Relaxed structures from a DFT study of an O vacancy near the interface of orthorhombic HfO2(100) on amorphous Al2O3

They can include metastable forms and reference structures, such as a clean host or a free molecule. Learned potentials proposed many of the starting structures, and made any amorphous part.

A periodic cell (Al108Hf100O361, charge +1, net moment 1 μB), relaxed in HSE06:
569
Lattice="11.312 11.2991 0 -11.2096 11.2991 0 0 0 24.4026" pbc="T T T"
O 7.144 15.249 0.038
O -4.123 15.259 0.036
O -7.649 8.149 0.109
O 3.61 8.158 0.125
O -3.766 8.662 0.104
O 7.464 8.694 0.13
O -6.766 10.733 0.089
O 4.492 10.733 0.093
O -5.031 12.896 0.085
O 6.233 12.884 0.093
O 1.392 3.404 0.169
O -2.665 6.093 0.162
O 1.422 14.704 0.155
O -6.536 15.779 0.238
O 4.731 15.77 0.231
O -2.624 17.407 0.159
O -1.209 10.05 0.365
O 10.047 10.049 0.373
O -0.164 6.465 0.518
O -9.437 10.961 0.519
O 1.819 10.968 0.53
O -2.259 13.487 0.489
O 9.002 13.481 0.488
O -0.121 17.763 0.524
Hf -4.863 11.074 0.94
Hf 6.404 11.058 0.946
Hf 4.187 17.664 1.049
Hf -2.43 4.238 1.137
Hf 4.134 6.372 1.062
Hf -9.304 12.956 1.127
Hf 1.952 12.971 1.125
Hf -2.382 15.545 1.134
Hf -0.2 8.331 1.214
Hf -0.148 19.628 1.216
Hf 1.069 5.069 1.414
Hf 1.118 16.369 1.411
Hf -3.733 7.193 1.498
Hf -8.012 9.695 1.458
Hf 3.244 9.706 1.473
Hf -1.37 11.925 1.544
Hf 9.895 11.923 1.549
Hf -5.689 14.332 1.46
Hf 5.573 14.326 1.458
Hf -3.684 18.502 1.505
O -7.441 13.105 1.819
O 3.816 13.103 1.818
O -3.114 10.903 1.96
O 8.15 10.909 1.972
O -0.657 4.037 2.075
O 1.539 8.565 2.072
O -0.611 15.336 2.074
O 1.594 19.861 2.069
O -5.354 6.16 2.222
O 5.906 6.168 2.23
O -1.83 7.905 2.403
O -1.782 19.208 2.407
O 0.435 1.15 2.484
O 2.801 5.633 2.513
O -6.17 10.183 2.454
O 5.089 10.182 2.46
O 0.482 12.451 2.481
O -3.914 14.71 2.547
O 7.348 14.706 2.547
O 2.853 16.931 2.513
O -7.4 7.968 2.715
O 3.856 7.971 2.723
O -5.159 12.509 2.679
O 6.1 12.506 2.684
O 1.632 3.389 2.766
O -2.919 5.649 2.778
O -0.711 10.237 2.834
O 1.683 14.687 2.759
O -2.869 16.951 2.777
O -0.657 21.536 2.836
O 0.401 6.365 3.115
O -4.166 8.512 3.108
O 7.095 8.517 3.118
O -8.599 10.887 3.128
O 2.66 10.887 3.14
O 0.453 17.664 3.116
O -1.834 13.06 3.214
O 9.43 13.063 3.215
O -6.327 15.232 3.224
O 4.934 15.228 3.223
Hf -2.478 9.622 3.682
Hf 8.788 9.624 3.69
Hf -6.868 11.932 3.706
Hf 4.393 11.935 3.711
Hf -0.145 2.884 3.763
Hf -4.682 5.107 3.842
Hf 2.117 7.4 3.775
Hf -0.097 14.184 3.759
Hf -4.629 16.409 3.845
Hf 2.172 18.697 3.769
Hf 3.068 4.068 4.107
Hf -1.407 6.339 4.068
Hf -5.94 8.613 4.079
Hf 5.319 8.614 4.086
Hf -10.443 10.851 4.094
Hf 0.812 10.853 4.096
Hf -3.674 13.131 4.068
Hf 7.588 13.13 4.068
Hf 3.118 15.368 4.103
Hf -1.355 17.637 4.067
O -3.558 11.064 4.622
O 7.704 11.065 4.629
O -8.035 13.306 4.625
O 3.225 13.308 4.626
O 1.007 20.114 4.649
O -1.287 4.312 4.665
O -5.822 6.576 4.697
O 5.438 6.577 4.702
O 0.953 8.817 4.651
O -1.241 15.609 4.663
O 0.159 1.288 5.113
O 2.413 5.814 5.115
O -2.072 8.082 5.07
O -6.577 10.36 5.101
O 4.682 10.361 5.107
O 0.208 12.59 5.114
O 2.465 17.114 5.115
O -2.02 19.379 5.073
O -4.295 14.831 5.173
O 6.967 14.83 5.172
O -5.426 12.594 5.342
O 5.835 12.594 5.344
O 1.309 3.538 5.382
O -3.194 5.809 5.358
O -7.71 8.089 5.355
O 3.548 8.091 5.36
O -0.926 10.334 5.405
O 10.335 10.332 5.403
O 1.359 14.838 5.378
O -3.144 17.108 5.357
O -0.185 6.551 5.814
O -4.668 8.824 5.805
O 6.59 8.825 5.811
O -9.178 11.049 5.834
O 2.079 11.051 5.838
O -2.412 13.322 5.825
O 8.853 13.324 5.824
O -6.891 15.58 5.845
O 4.371 15.581 5.842
O -0.135 17.847 5.814
Hf -2.55 4.069 6.39
Hf 4.21 6.338 6.388
Hf -0.298 8.599 6.376
Hf -4.774 10.858 6.365
Hf 6.486 10.859 6.369
Hf -9.264 13.081 6.381
Hf 1.995 13.084 6.381
Hf -2.499 15.368 6.391
Hf 4.263 17.637 6.385
Hf -0.244 19.895 6.375
Hf 0.959 5.121 6.713
Hf -3.528 7.389 6.7
Hf -8.01 9.652 6.726
Hf 3.249 9.656 6.729
Hf -1.27 11.91 6.709
Hf 9.992 11.909 6.707
Hf -5.737 14.156 6.731
Hf 5.524 14.158 6.731
Hf 1.013 16.42 6.712
Hf -3.476 18.687 6.701
O -0.728 3.962 7.298
O -5.208 6.23 7.251
O 6.051 6.23 7.253
O 1.525 8.545 7.291
O -2.977 10.77 7.299
O 8.285 10.77 7.301
O -7.442 12.995 7.291
O 3.817 12.997 7.292
O -0.675 15.26 7.294
O 1.58 19.84 7.288
O 0.466 1.112 7.716
O 2.731 5.644 7.697
O -1.761 7.923 7.744
O 0.516 12.413 7.718
O 7.296 14.699 7.749
O 2.785 16.942 7.697
O -1.709 19.222 7.743
O -6.215 10.163 7.774
O 5.045 10.165 7.781
O -3.965 14.7 7.75
O 1.612 3.369 8.022
O -2.84 5.643 7.965
O -7.367 7.915 7.972
O 3.89 7.916 7.972
O -0.644 10.157 7.999
O -5.082 12.437 8.003
O 6.178 12.437 8.003
O 1.663 14.671 8.023
O -2.789 16.942 7.96
O -0.591 21.453 7.995
O 0.391 6.258 8.447
O 0.445 17.554 8.447
O -4.099 8.472 8.452
O 7.16 8.471 8.455
O -8.561 10.75 8.491
O 2.698 10.752 8.497
O -1.832 13.046 8.476
O 9.429 13.047 8.475
O -6.313 15.254 8.481
O 4.949 15.255 8.481
Hf -0.19 2.841 9.016
Hf -4.656 5.128 8.989
Hf 2.117 7.354 8.977
Hf -2.434 9.669 9.045
Hf 8.831 9.666 9.042
Hf -6.83 11.863 9.016
Hf 4.428 11.871 9.019
Hf -0.138 14.143 9.017
Hf -4.606 16.426 8.987
Hf 2.174 18.648 8.98
Hf 3.092 3.988 9.343
Hf -1.415 6.36 9.333
Hf -10.427 10.758 9.277
Hf 0.83 10.766 9.282
Hf 3.144 15.29 9.346
Hf -1.361 17.654 9.331
Hf -5.888 8.534 9.384
Hf 5.37 8.537 9.38
Hf -3.633 13.129 9.4
Hf 7.628 13.132 9.4
O -5.906 6.495 9.819
O 5.346 6.495 9.815
O 0.937 8.76 9.911
O -8.016 13.246 9.916
O 3.238 13.249 9.919
O 0.99 20.054 9.904
O -1.219 4.336 9.99
O -3.569 11.105 9.957
O 7.694 11.106 9.957
O -1.186 15.628 9.978
O 2.433 5.715 10.22
O 2.492 17.016 10.224
O 0.194 1.184 10.277
O 0.245 12.491 10.281
O -4.238 14.865 10.341
O 7.036 14.871 10.338
O -1.999 8.089 10.396
O -1.948 19.383 10.391
O -3.228 5.851 10.521
O -6.532 10.296 10.483
O 4.725 10.302 10.49
O -3.184 17.149 10.511
O -7.746 8.028 10.633
O 3.506 8.034 10.628
O -0.988 10.387 10.599
O 10.274 10.377 10.592
O 1.306 3.453 10.682
O -5.49 12.62 10.676
O 5.771 12.629 10.675
O 1.354 14.763 10.69
O -4.529 8.845 11.006
O 6.725 8.847 11.005
O 8.9 13.318 11.149
O -0.196 6.589 11.172
O -9.163 10.875 11.171
O 2.091 10.881 11.18
O -2.368 13.315 11.153
O -6.881 15.524 11.215
O 4.387 15.524 11.208
O -0.143 17.879 11.171
Hf -9.335 12.849 11.482
Hf 1.919 12.86 11.491
Hf -2.667 4.136 11.625
Hf 4.082 6.259 11.59
Hf -0.255 8.713 11.619
Hf -2.615 15.433 11.619
Hf 4.137 17.556 11.601
Hf -0.193 20.002 11.618
Hf -4.767 10.807 11.674
Hf 6.496 10.814 11.666
Hf 0.792 5.026 11.851
Hf -3.421 7.378 11.942
Hf 0.851 16.328 11.879
Hf -3.368 18.677 11.93
Hf -7.881 9.507 12.088
Hf 3.378 9.514 12.08
Hf -1.24 11.907 12.144
Hf 10.023 11.896 12.128
Hf -5.881 14.02 12.164
Hf 5.37 14.028 12.178
O -5.376 6.779 12.336
O 5.881 6.777 12.329
O -0.851 4.088 12.637
O -0.805 15.384 12.632
O 2.346 5.892 12.703
O -2.867 10.628 12.671
O 8.393 10.627 12.664
O -7.808 13.252 12.719
O 3.453 13.259 12.722
O 2.415 17.192 12.712
O 1.481 8.501 12.771
O 1.545 19.794 12.76
O 0.401 1.616 12.894
O 0.449 12.921 12.904
O -4.126 14.684 12.938
O 7.137 14.682 12.939
O -2.95 5.678 13.082
O -1.617 8.056 13.102
O -0.208 10.305 13.092
O -2.895 16.979 13.06
O -1.568 19.351 13.091
O -0.151 21.6 13.077
O -6.067 9.779 13.162
O 5.193 9.772 13.171
O -5.104 12.223 13.173
O 6.145 12.22 13.167
O -7.455 7.686 13.4
O 3.8 7.685 13.371
Al 5.604 7.772 13.85
O -3.893 8.211 13.821
O 7.364 8.205 13.814
O -1.872 1.931 13.882
Al -0.342 2.93 13.907
O 1.364 3.847 13.882
Al -5.65 7.752 13.875
O -8.408 10.403 13.873
O 2.849 10.399 13.875
O -1.817 13.237 13.892
Al -0.283 14.252 13.922
O 1.415 15.151 13.881
Al 2.097 7.152 13.98
Al -2.613 9.475 14.048
Al 8.646 9.468 14.039
Al 2.155 18.433 14.016
O -6.8 15.035 14.12
O 4.456 15.067 14.11
Al 1.18 9.876 14.17
Al -8.33 14.151 14.153
Al 2.934 14.173 14.152
Al 1.236 21.176 14.162
Al -3.323 14.005 14.33
Al 7.941 14.007 14.331
O 0.315 6.343 14.44
O 0.368 17.635 14.423
Al -3.598 5.711 14.722
Al -1.127 7.325 14.704
Al -3.53 17.015 14.697
Al -1.061 18.626 14.697
O -5.347 6.05 14.787
O 5.932 6.048 14.777
Al -4.838 11.63 14.8
Al 6.423 11.627 14.788
Al -7.062 9.909 14.973
Al 4.196 9.917 14.968
Al 4.519 5.106 15.149
O -3.5 10.518 15.238
O 7.745 10.506 15.223
Al 4.512 16.436 15.176
Al 0.907 4.905 15.331
O 2.796 5.819 15.289
O 1.602 8.377 15.275
O 2.801 17.089 15.335
O 1.618 19.689 15.261
O -3.199 4.111 15.404
O -1.25 9.011 15.382
O -3.147 15.419 15.385
Al 1.02 16.238 15.374
O -1.215 20.315 15.362
O -6.011 8.488 15.466
O 5.217 8.471 15.456
O -4.258 13.114 15.474
O 7.017 13.1 15.467
O -8.893 13.403 15.538
O 2.387 13.385 15.522
O -0.512 3.817 15.563
O -10.5 10.939 15.604
O 0.776 10.92 15.631
O -0.442 15.145 15.564
O -2.36 6.567 15.722
O -2.306 17.865 15.705
O -6.215 11.283 15.774
O 5.047 11.286 15.77
O -8.039 9.904 16.494
O 3.225 9.926 16.504
Al -9.575 12.196 16.49
Al 1.714 12.192 16.49
Al -1.934 3.945 16.649
Al -0.29 9.915 16.583
Al -1.875 15.284 16.626
Al -0.247 21.224 16.554
O 4.395 4.895 16.938
Al 6.095 8.113 16.948
Al 2.211 8.634 16.927
Al -3.087 10.271 16.934
Al 8.165 10.262 16.916
O 4.476 16.163 16.93
Al 2.246 19.909 16.918
Al -5.159 8.11 16.969
Al 2.879 5.77 17.118
O 1.179 5.226 17.155
Al -3.928 13.299 17.165
Al 7.339 13.275 17.159
O 1.203 16.519 17.198
O -2.228 2.298 17.288
O -3.42 8.593 17.306
O 7.825 8.586 17.278
O -2.177 13.629 17.253
O -4.626 6.428 17.412
O 9.759 10.847 17.413
O -1.484 10.858 17.436
Al 2.958 16.945 17.445
O -4.607 17.738 17.415
Al -6.936 10.959 17.457
Al 4.339 10.974 17.455
Al -2.725 6.851 17.649
Al -2.685 18.156 17.623
O 0.448 1.369 17.739
O -3.941 11.608 17.734
O 7.283 11.582 17.724
O 0.523 12.674 17.732
O 3.13 18.662 17.745
O 3.088 7.353 17.781
O 0.732 9.122 17.811
O -8.432 11.943 17.828
O 2.857 11.97 17.841
O 0.758 20.439 17.783
O -5.926 9.386 17.893
O 5.335 9.385 17.871
O -4.812 14.528 17.894
O 6.462 14.5 17.89
Al 5.96 16.138 17.892
Al -5.317 16.159 17.899
O -2.27 5.059 17.971
O -2.274 16.366 17.962
Al -1.146 12.509 18.174
Al 10.1 12.46 18.237
O -0.938 18.433 18.243
O -0.925 7.115 18.27
Al 0.241 5.803 18.564
Al 0.259 17.138 18.573
O -6.182 11.575 18.988
O 5.067 11.483 19.054
Al -9.579 12.383 19.141
Al 1.693 12.416 19.148
Al 0.086 8.277 19.309
O 3.144 16.639 19.271
Al 0.082 19.617 19.281
Al -4.348 11.408 19.445
O 1.32 6.889 19.471
Al 6.96 11.406 19.452
O 1.253 18.286 19.468
Al -6.283 9.208 19.579
Al 5.011 9.324 19.567
O 1.664 2.849 19.715
O -3.294 6.792 19.7
O -1.084 13.412 19.743
O 1.7 14.165 19.707
O 5.88 16.235 19.654
O -5.512 16.262 19.661
O -3.304 18.089 19.715
Al 3.095 18.527 19.73
O -1.104 2.132 19.767
O -0.433 4.731 19.77
O -6.289 7.469 19.842
Al 3.036 7.475 19.832
O -8.059 9.181 19.812
O 3.212 9.298 19.79
O -0.427 16.031 19.756
Al -2.245 5.136 19.944
O 4.925 7.545 19.859
O -10.739 11.152 19.948
O 8.823 11.501 19.946
Al -2.229 16.446 19.935
O 0.53 11.154 19.971
O -2.5 11.472 20.024
O -1.425 8.863 20.143
O -1.438 20.177 20.122
Al 3.04 3.847 20.239
Al 3.085 15.182 20.217
O -3.179 3.708 20.298
Al -4.976 6.452 20.321
Al 6.225 6.479 20.326
O -4.866 9.98 20.339
O -4.455 12.936 20.336
O 6.83 12.926 20.336
O -6.787 14.108 20.311
O 4.481 14.13 20.286
O -3.171 15.017 20.28
Al 0.086 3.199 20.411
O 6.471 9.977 20.353
Al -6.786 12.357 20.429
Al 4.476 12.386 20.442
Al 0.112 14.501 20.388
Al -4.996 14.687 20.447
Al 6.295 14.679 20.449
O -8.473 11.859 20.493
O 2.782 11.91 20.517
Al -1.068 10.573 20.635
Al 10.221 10.552 20.647
Al -2.676 13.286 20.612
Al 8.618 13.295 20.617
Al -9.214 10.212 20.728
Al 2.027 10.275 20.749
O 0.9 8.861 20.926
O 0.854 20.226 20.955
Al -2.384 7.675 21.134
Al -2.358 18.978 21.131
O -1.968 5.979 21.556
O -1.942 17.283 21.552
O 3.027 7.208 21.781
O 3.07 18.459 21.782
O 2.51 4.304 21.915
O 2.556 15.586 21.911
O -3.542 8.696 22.02
O -6.228 11.6 21.951
O 5.038 11.604 21.951
O 0.226 2.76 22.112
O -4.858 6.24 22.056
O 7.708 8.687 22.051
Al -4.954 10.261 22.091
Al 6.317 10.27 22.101
O 0.254 14.055 22.093
O -4.865 17.557 22.057
O -5.036 14.826 22.26
O 6.242 14.805 22.262
O 0.472 6.357 22.418
Al 0.27 8.113 22.39
O -8.493 10.073 22.401
O 2.76 10.104 22.408
O -0.962 10.523 22.381
O 10.252 10.553 22.395
O -2.522 13.381 22.379
O 8.755 13.365 22.384
O 0.513 17.633 22.429
Al 0.325 19.388 22.394
O -5.983 8.865 22.535
O 5.269 8.888 22.539
Al 2.128 5.915 22.627
Al 2.174 17.189 22.629
Al -7.682 8.528 22.787
Al 3.574 8.57 22.823
Al 1.792 2.989 22.912
O -1.432 7.971 22.892
Al 1.826 14.283 22.893
O -1.383 19.272 22.888
Al -4.694 7.756 23.095
Al 6.548 7.769 23.108
Al -7.578 11.446 23.103
Al 3.693 11.467 23.113
Al -1.233 5.995 23.289
Al -1.195 17.298 23.282
Al -1.113 2.472 23.408
Al -2.449 9.553 23.395
Al 8.813 9.562 23.397
O -3.853 10.842 23.38
O 7.414 10.856 23.381
O -8.475 12.914 23.392
O 2.781 12.922 23.399
Al -3.973 13.801 23.358
Al -1.073 13.777 23.402
Al 7.305 13.782 23.37
Al -5.198 16.278 23.391
Al 6.079 16.265 23.386
O -1.249 4.221 23.771
O 0.832 8.917 23.814
Al 0.274 10.66 23.799
O -1.214 15.526 23.766
O 0.868 20.213 23.816
Al 0.314 21.954 23.794
O -0.144 1.11 24.217
O -0.101 12.41 24.209
O 2.429 5.833 24.346
O -5.367 6.66 24.309
O 5.891 6.669 24.321
O 2.475 17.119 24.352
